Compound  Space group  Case  Functional  Remark  Result
AuCu3-type YIn₃  Pm-3m  (110) face  LDA  -  work function 4.15 eV
La₂MgNiO₆  R-3  -  HSE06  -  theoretical least direct gap 3.04 eV; density 6.71 g/cm³; energy above competing phases 25 meV/atom
BaCaAl₄O₈  Imm2  -  HSE06  -  volume 13.2 Å³/atom
PrPd₂Si₂  I4/mmm  (112) face  r²SCAN  -  work function 4.05 eV
MgMoN₂  P6₃/mmc  -  HSE06, of the electrons alone, at long wavelengths  -  refractive index 3.264; birefringence 1.169
Ag₁₆Zn₈Sn₇VTe₈S₂₄  Cm  (112) face  r²SCAN+rVV10  may be polar  surface energy 0.63 J/m2
Ca₆Mg₂Cd  P4₂/mnm  -  r²SCAN+rVV10  -  energy of formation -0.12 eV/atom
2H-AuAlO₂  -  -  HSE06  -  theoretical least direct gap 2.64 eV
Hg₈Cd₇TiTe₈S₈  P1  -  r²SCANh  -  volume 29.9 Å³/atom
WIr₇  Fm-3m  dilute Cu impurity  r²SCAN  -  heat of solution of Cu -1.04 eV; heat of solution of Cu at saturation -1.04 eV; change of volume by one atom of Cu -2.7 Å³; excess of the heat at saturation over that from the element 0.00 eV
A-site-ordered perovskite LaCu₃Cr₄O₁₂  -  neutral missing Cr atom  r²SCAN+U  -  change of the net moment by a vacancy 0.00 μB
Ag₃InGa₂Se₆  I-4  -  r²SCAN  -  energy of formation -0.54 eV/atom